SiH2I2 on Ni/Si-terminated NiSi(111) with 6.9 preadsorbed Cl atoms/nm², simulation cell of 1.16 nm² in the surface plane / rev-vdW-DF2 (remark: it may split as it lands) / adsorbate I–Si bond length 2.46 angstrom / largest Si-H bond length inside the adsorbate 1.49 angstrom